Compound  Symmetry  Case  Functional  Remark  Result
La₂CuZnSi₂  P-6m2, No. 187  neutral Si-on-Cu antisite defect (SiCu), 24-atom cell  optB88-vdW  -  density of states within about 0.4 eV of the Fermi level 0.576 states/eV per atom
Ti2Mn2Rh2GaAl  P-4m2  -  r2SCAN+rVV10  doubtful: the run may have ended in a false, metastable or unconverged electronic or spin state  density of states within about 0.4 eV of the Fermi level 0.909 states/eV per atom; spin polarisation near the Fermi level -31.08 %; largest spin moment on one atom 2.987 μB
Ge₂SnTe₄  C2/m, No. 12  -  optB86b-vdW  doubtful: it includes the strain energy of another functional's geometry  formation energy -0.09 eV per atom
TlGaSe₂  I4/mcm, No. 140  -  DFT-PBEsol  -  formation energy -0.53 eV per atom
Fe₄Co  Fmmm, No. 69  (010)-oriented surface, 4.0 Å film  DFT-PBEsol  -  calculated band gap 0.00 eV
U₄Ir₄GaSn  P4/m, No. 83  -  MACE-MPA-0 (machine-learned potential)  -  formation energy -0.50 eV per atom
wadsleyite (Mg₂SiO₄)  -  Ni at the Si position (NiSi), 1 in 4  DFT-r2SCAN  -  net spin moment of the cell 4 μB; largest spin moment on one atom 2.044 μB
Co3Ni3Cu4  P3m1  Zn substituting for Ni (next to 6 Co and 6 Ni), 16.7% Zn  DFT-HSE06  -  density of states within about 0.4 eV of the Fermi level 0.316 states/eV per atom; spin polarisation near the Fermi level -26.91 %; net spin moment of the cell 16.2 μB; largest spin moment on one atom 2.173 μB
MgZnSi₂P₄  I-4, No. 82  -  DFT-PBEsol  -  volume 19.8 Å³ per atom
CuBS2  I-42d  Hg substituting for Cu, 1 in 8  rMS-RPBEl  doubtful: it includes the strain energy of another functional's geometry  substitution energy 3.08 eV
Ta₅Pt  C2/m, No. 12  (100)-oriented surface, 4.8 Å film  DFT-r2SCAN  -  surface energy 3.46 J/m²
BaMgO₂  P4/nmm, No. 129  (100)-oriented surface, 11.8 Å film  HISS  -  electron affinity 0.94 eV
CaMg₂Au₃  P4/mmm, No. 123  -  DFT-PBEsol  -  volume 19.1 Å³ per atom
SrPd₂InSi  P4/nmm, No. 129  (100)-oriented surface, 8.7 Å film  r2SCAN+SOC  -  calculated band gap 0.00 eV
Sn₄PtS₈Se₂  Cm, No. 8  nanosheet, 2 layers  HISS  doubtful: the reference from which the result counts may be unsound  ionization potential 7.06 eV
Ba2NiTe4O10Cl2  P-1  neutral O vacancy (site 1 of 5), 38-atom cell  PBEsol+DMFT  -  largest lasting moment of a d shell in the paramagnet 1.871 μB; largest instantaneous moment of a d shell 1.906 μB